Simulation summary

Task: estimate the DFT-r2SCAN result for Ir2Au (Fd-3m).
Answer: density of states within about 0.2 eV of the Fermi energy 1.039 states/eV per atom, spin polarisation near the Fermi level -53.35 %, maximum local spin moment 0.683 μB, directionally averaged bare plasma frequency 5.255 eV and ρ × λ (directional average) 9.800 10⁻¹⁶ Ω m²

Q: What does WC give for CuGeAsTe (R3m)?
A: The density of states within about 0.2 eV of the Fermi energy is 0.299 states/eV per atom and the ⟨v$_{F}$⟩ is 4.525 10⁵ m/s.

Q: What does DFT (LDA) give for TaZr2MoP4 (Pmm2) (on the lattice of TaNb2MoP4)?
A: The density of states within about 0.2 eV of the Fermi energy is 0.619 states/eV per atom.

Task: estimate the WC result for Ga$_{5}$Si (P-62m) (using the Al$_{5}$Si cell parameters).
Answer: density of states within about 0.2 eV of the Fermi energy 0.391 states/eV per atom

Q: What does DFT-HSE06 give for HfPtZn (Cmcm)?
A: The density of states within about 0.2 eV of the Fermi energy is 0.247 states/eV per atom, the Voigt–Reuss–Hill shear modulus is 60.04 GPa, the E$_{VRH}$ is 160.9 GPa, the Poisson's ratio from the Hill-averaged bulk and shear moduli is 0.340, the longitudinal sound velocity v$_{l}$ (polycrystalline) is 4.183 km/s and the aggregate shear-wave velocity V$_{S}$ is 2.062 km/s.

Q: What does BLYP+U give for AuCoSe2 (P63/mmc) (on the lattice of AuCoS2)?
A: The density of states within about 0.2 eV of the Fermi energy is 0.124 states/eV per atom.

Task: estimate the optB88-vdW result for Ti2AlC (R3m).
Answer: density of states within about 0.2 eV of the Fermi energy 0.362 states/eV per atom and ⟨v$_{F}$⟩ 3.982 10⁵ m/s

Task: estimate the rMS-RPBEl result for WC-type ZrS ((10-10)-plane biaxial strain: -2%).
Answer: density of states within about 0.2 eV of the Fermi energy 0.093 states/eV per atom, ΔE vs. the undeformed cell 12.64 meV per atom and average in-plane stress (tensile positive) -5.702 GPa

Task: estimate the DFT-HSE06 result for NbRuIrCo (Pmmm) (at 4.5 gigapascals).
Answer: density of states within about 0.2 eV of the Fermi energy 0.459 states/eV per atom and ⟨v$_{F}$⟩ 6.042 10⁵ m/s

Q: What does LDA+U give for ZnO (P4$_{2}$/mmc)?
A: The density of states within about 0.2 eV of the Fermi energy is 0.034 states/eV per atom.

Task: estimate the DFT-r2SCAN result for ordered Sn$_{0.3}$Si$_{0.7}$ (I-4m2) (at 1 gigapascals).
Answer: density of states within about 0.2 eV of the Fermi energy 0.117 states/eV per atom

Task: estimate the DFT-PBEsol result for Pd$_{2}$CuAl (P4/mmm).
Answer: density of states within about 0.2 eV of the Fermi energy 0.181 states/eV per atom, ⟨v$_{F}$⟩ 7.150 10⁵ m/s, directionally averaged bare plasma frequency 4.686 eV, unscreened plasma energy in the basal plane 4.105 eV, Drude ħω_p (c-axis component) 5.673 eV and ρ × λ (directional average) 18.28 10⁻¹⁶ Ω m²

Q: What does TM give for ZrNbAs (I4/mmm) (+1.6% biaxial strain in the (001) plane)?
A: The density of states within about 0.2 eV of the Fermi energy is 0.521 states/eV per atom, the ΔE vs. the undeformed cell is 8.493 meV per atom and the average in-plane stress (tensile positive) is 4.800 GPa.

Task: estimate the DFT-PBEsol result for A15 Cr$_{3}$Ge.
Answer: density of states within about 0.2 eV of the Fermi energy 0.744 states/eV per atom

Q: What does DFT-HSE06 give for Ti$_{2}$Al (Cmcm) (using the V$_{2}$Al cell parameters)?
A: The density of states within about 0.2 eV of the Fermi energy is 0.542 states/eV per atom, the spin polarisation near the Fermi level is -36.03 % and the maximum local spin moment is 1.059 μB.

Q: What does DFT-HSE06 give for Ti$_{3}$MoGe$_{2}$ (P4/mmm)?
A: The density of states within about 0.2 eV of the Fermi energy is 0.439 states/eV per atom.